First-principles data

We ran r2SCAN+rVV10 on a (100) slab of neodymium(III) carbodiimide [C2/m] and found that its E_surf is 0.6 J/m².

We ran r2SCAN+U, Reuss's bound at 300 K on hexagonal InFeO3 and found that its Reuss bound on the bulk modulus at room temperature calculated with r²SCAN+U is 180.9 GPa.

We ran Boltzmann equation in the hybrid HSE06+D3 on BiYTe3 [R3m] (temperature: 300) and found that its average lattice thermal conductivity at room temperature from the Boltzmann transport equation (HSE06) is 2.85 W/(m K), its lattice thermal conductivity along the least conductive direction at room temperature (BTE, HSE06) is 1.801 W/(m K), its HSE06 Boltzmann-transport lattice thermal conductivity anisotropy (highest/lowest direction) at room temperature is 1.87, its mode-averaged relative phonon linewidth ⟨Γ/ω⟩ (HSE06 + BTE, 300 K) is 1.12 % and its wave-like tunneling fraction of κ_L at room temperature from the Boltzmann transport equation with HSE06 is 1.81 %.

When monoclinic Cu2SiS3 is calculated with r2SCAN+rVV10, the enthalpy of formation is -0.6 eV per atom.

When Zr4N3 [C2/m] is calculated with r2SCAN, the density is 6.96 g/cc, the E_hull (compound itself excluded from the hull) is 1 meV per atom, the cohesive energy is 7.00 eV per atom and the density of states at the Fermi level is 0.36 per eV per atom.

When SnGaInO5 [P2/m] is calculated with phonons at Γ and the response to a field (r2SCAN), the total (electronic + ionic) dielectric constant passed to AMSET is 9.8 and the effective polar optical phonon energy ħω_po is 63 meV.

When Zn2BaSb2 [Pnma] is calculated with r2SCAN, the enthalpy of formation is -0.7 eV per atom.

When Zr2Hf2O [P4/mmm] is calculated with r2SCAN, the average volume per atom is 18 Å^3/atom.

We ran r2SCAN+U on CrTlO3 [Pnma] and found that its shear modulus G is 90 GPa and its Young's modulus E is 234 GPa.

We ran MPB, on r2SCAN with the gap of HSE06 on PbSn3O8 [P3221] and found that its min. wavelength for anomalous dispersion (negative β_2) in a waveguide is 992 nm.

When GdBN2 [R-3c] is calculated with r2SCAN, the phonon MFP at 50% of cumulative κ_L at room temperature from the Boltzmann transport equation with r2SCAN is 35.5 nm, the fractional four-phonon contribution to the inverse lifetime of heat-carrying phonons at room temperature from Boltzmann transport theory at the r2SCAN level is 5.8 % and the r2SCAN lattice thermal conductivity for 50 nm grains normalized to the bulk value at room temperature is 60.4 %.

When In4Ba5Te4S7 [Imm2] is calculated with DD-r2SCANH with spin-orbit coupling, the energy by which the lowest direct gap exceeds the band gap with the DD-r2SCANH functional is 0.01 eV.